Compound & Symmetry & Theory & ΔH$_{f}$ [eV atom⁻¹] \\
\hline
TiNb$_{3}$S$_{8}$ & P-3m1 & r²SCAN+rVV10 & -1.30 \\